DFT results

mono-H-terminated Si(100)-(2×1) (one H bonded to each dimer atom), etch step (*Si)2(*SiH)SiH + HF(g) + H2O(g) → (*Si)(*SiH)SiHF + *SiH + H2O(g) (HF breaking the Si-Si back bond, with H2O as the proton's relay), 1.18 nm² surface cell
functional: r²SCAN+rVV10
Si-F distance at the transition state (a bond that the reaction forms): 1.69 Å
O-H distance at the transition state (a bond that the reaction forms): 1.00 Å
Si-H distance at the transition state (a bond that the reaction forms): 2.07 Å
F-H distance at the transition state (a bond that the reaction breaks): 1.52 Å
O-H distance at the transition state (a bond that the reaction breaks): 1.06 Å
Si-Si distance at the transition state (a bond that the reaction breaks): 3.02 Å

α-cristobalite SiO2(101) with 4.9 single silanols per nm², etch step (*O)2(*S)SiF + HF(g) + HF(g) → (*O)2SiF2 + *SH + HF(g) (HF breaking the Si-S back bond, with a second HF as the proton's relay; S in place of one of the site's O neighbours), 1.63 nm² cell
functional: r²SCAN+rVV10
Si-F distance at the transition state (a bond that the reaction forms): 1.94 Å
F-H distance at the transition state (a bond that the reaction forms): 1.13 Å
S-H distance at the transition state (a bond that the reaction forms): 1.59 Å
F-H distance at the transition state (a bond that the reaction breaks, shorter of two): 1.15 Å
F-H distance at the transition state (a bond that the reaction breaks, longer of two): 1.20 Å
Si-S distance at the transition state (a bond that the reaction breaks): 2.22 Å

β-Si3N4(0001) with 6.0 Si-H and 6.0 NH per nm², etch step (*N)2(*NH)SiH + HF(g) + H2O(g) → (*N)2(*NH)SiF + H2(g) + H2O(g) (HF replacing H, with H2O as the proton's relay), 1.50 nm² surface cell
functional: r²SCAN+rVV10
Si-F distance at the transition state (a bond that the reaction forms): 1.82 Å
O-H distance at the transition state (a bond that the reaction forms): 1.00 Å
H-H distance at the transition state (a bond that the reaction forms): 0.99 Å
F-H distance at the transition state (a bond that the reaction breaks): 1.56 Å
O-H distance at the transition state (a bond that the reaction breaks): 1.25 Å
Si-H distance at the transition state (a bond that the reaction breaks): 1.63 Å